The Pb_Al defect (next to 9 Al and 3 Cr) in CrAl5 (space group C2/c) (1/30 substitution) was studied in PBEsol, where its unit-cell parameter a equals 8.467 Å, its cell length b equals 4.888 Å, its lattice constant c equals 9.061 Å, its average bond length at the dopant site (12 nearest neighbors) equals 2.862 Å and its relative change in mean atomic volume equals 2.748 %.

The V_O^0 defect (site 2 of 4) in ordered ScTa0.5Nb0.5O4 (space group C2) (vs. pure elements, 24 atoms/cell) was studied in PBEsol, where its defect formation energy equals 5.73 eV.

Within mBEEF, ordered Tl2CSe0.5S2.5 (space group C2) (remark: doubtful) is found to have a harmonic average of the effective mass of holes over crystal directions of 1.477 m_0.

The (110) surface of TiPt2Al (space group P4/mmm) (6.0 Å film) was studied in HSE06 (remark: doubtful: it includes the strain energy of another functional's geometry), where its surface formation energy equals 1.85 J/m^2.

Within mTASK, ordered BaSn0.5Si0.5S3 (space group C2) is found to have an onset energy of strong light absorption (abs. coeff. 10/μm) of 4.205 eV, a reflectance at 589 nm of 12.05 %, a refractive index at 589 nm of 2.064, an absorption index k at 589 nm of 0.000, a refractive index at 193 nm of 2.540 and an absorption index k at 193 nm of 0.858.

Within PBEsol+SOC, Ru2CoNi2Al5 (space group P4/mmm) is found to have a net spin moment of 0.04 μB/atom.

the CaMgAg5 (100) surface (space group I-4m2) (3.5 Å slab) was studied in PBEsol (remark: doubtful), where its mean density of states in a window of roughly ±0.2 eV centred on EF equals 0.359 states/eV per atom.

The Cu_Rh defect in Ti5Rh3 (space group Im-3m) (1/12 substitution) was studied in HSE06, where its mean density of states in a window of roughly ±0.4 eV centred on EF equals 0.804 states/eV per atom.

Within HSE12s, the Zn_V defect in scheelite-type ScVO4 (space group I41/a) (1/4 substitution) is found to have a calculated E_gap (HOMO-LUMO) of 0.028 eV, a net spin magnetization integrated over the cell of 3 μ_B and a largest atomic spin magnetic moment of 0.808 μ_B.

Within PBEsol, Mg3PdAu5Zn3 (space group Imm2) is found to have a cell volume per atom of 15.9 A^3/atom.

Within PBEsol, ZrO2 (space group Pnma) is found to have an optical transition energy (median) of 8.216 eV.

ordered HgSe0.2Te0.8 (space group I-4) was studied in PBEsol, where its formation enthalpy equals -0.16 eV per atom.

Ca10Bi4O3 (space group I4/mmm) was studied in r2SCAN, where its mean density of states in a window of roughly ±0.4 eV centred on EF equals 0.445 states/eV per atom.

Nb2CrCo (space group P4/mmm) was studied in PET-OMat-S (machine-learned potential), where its polycrystalline shear modulus in the Voigt-Reuss-Hill approximation equals 57.07 GPa, its Young's modulus E in the Hill approximation equals 155.5 GPa, its single-crystal elastic constant C11 equals 283.2 GPa, its single-crystal elastic constant C12 equals 142.8 GPa, its single-crystal elastic constant C13 equals 138.4 GPa and its single-crystal elastic constant C33 equals 290.0 GPa.

The V_Na^0 defect in NaCaCoH6 (space group F-43m) (36-atom simulation cell) was studied in WC, where its calculated largest energy gap near the Fermi level equals 1.821 eV and its calculated E_gap (HOMO-LUMO) equals 0.000 eV.

Within SOGGA, a (010) film of ScAlO3 (about 8 Å thick (on the ordered crystal's own axes)) is found to have an electron affinity χ of 1.77 eV.

Within r2SCAN+rVV10, a neutral I vacancy in CdSbSe2I (space group C2/m) (30-atom cell) is found to have a calculated largest energy gap near the Fermi level of 1.360 eV and a calculated E_gap (HOMO-LUMO) of 0.000 eV.

Within HISS, the ordered Mg0.25Cd0.5Hg0.25Te (11-20) surface (space group R3m) (6.9 Å slab) is found to have an electron affinity χ of 3.50 eV.

The (110) surface of NbPdGa (space group I4mm) (8.2 Å film) was studied in PBEsol, where its surface formation energy equals 1.94 J/m^2.

The Cl_As defect in wurtzite GaAs (1/24 substitution) was studied in r2SCAN (remark: doubtful), where its energy of substitution equals 1.89 eV.

A neutral Pd-on-Hf antisite in HfPd2Si2 (space group I4/mmm) (25-atom cell, from the pure elements) was studied in PET-OMAD-S (machine-learned potential), where its defect formation energy equals 2.27 eV.

Within r2SCAN, the (001) surface of Ag2Zn3Ga2 (space group C2/m) (13.0 Å film) is found to have a calculated band gap Eg of 0.00 eV.

Within r2SCAN, ZrIr (space group Cmcm) is found to have a unit-cell parameter a of 3.428 Å, a cell length b of 19.69 Å, a lattice constant c of 4.338 Å, a volumetric mass density of 12.86 g/cm³, a ⟨dNN⟩ of 2.720 Å and a minimum interatomic distance of 2.702 Å.

Within r2SCAN, a neutral In vacancy (site 2 of 5) in In5Al3As8 (space group Pm) (32-atom cell) is found to have a largest atomic spin magnetic moment of 0.381 μ_B.

Within PBEsol, the Ga_Co defect (next to 1 Cu, 1 In and 6 Sb) in In3Cu2Co2Sb3 (space group P3m1) (1/6 substitution) (remark: doubtful) is found to have an energy of substitution of 0.45 eV.

Within r2SCAN, the Ag7Cu3 (110) surface (space group P4/mmm) (8.1 Å slab) is found to have a mean density of states in a window of roughly ±0.2 eV centred on EF of 0.317 states/eV per atom.

PdAu2Cu2Zn2 (space group C2/m) was studied in r2SCAN, where its unit-cell parameter a equals 8.557 Å, its cell length b equals 3.712 Å, its lattice constant c equals 6.404 Å, its volumetric mass density equals 12.49 g/cm³, its ⟨dNN⟩ equals 2.652 Å and its β (conventional cell) equals 97.76 deg.

The Pb_Sn defect (next to 3 Si and 1 Sn) in ordered Sn0.3125Ge0.4375Si0.25 (space group P3m1) (1/15 substitution) was studied in HSE06, where its energy of substitution equals 0.61 eV.

Within r2SCAN, the Ta5Mo2 (101) surface (space group I4/mmm) (9.6 Å slab) is found to have a workfunction of 3.85 eV.

Mn substituting for Zn in LiNbO3-type ZnTiO3 (space group R3c) (12.5% Mn) was studied in HSE06, where its calculated largest energy gap near the Fermi level equals 3.111 eV, its calculated E_gap (HOMO-LUMO) equals 3.111 eV, its net spin magnetization integrated over the cell equals 5 μ_B and its largest atomic spin magnetic moment equals 4.521 μ_B. In the lab, undoped ZnTiO3 (R-3) shows a band gap of 3.06 eV.

Within MACE-MPA-0 (machine-learned potential), La4IrRh3Au2 (space group Cm) is found to have a polycrystalline shear modulus in the Voigt-Reuss-Hill approximation of 23.34 GPa, a Young's modulus E in the Hill approximation of 63.90 GPa, a maximum zone-centre vibrational frequency of the computational cell of 139.4 1/cm, a ΔH_mix relative to La2Rh2Au (Cmmm) and La2Ir2Au (Cmmm) of 0.101 meV/atom, a ν_VRH of 0.369 and a longitudinal acoustic velocity (polycrystalline average) of 3.313 km s⁻¹.

the ZrTi4Ir (010) surface (space group C2/m) (9.0 Å slab) was studied in PBEsol, where its workfunction equals 4.28 eV.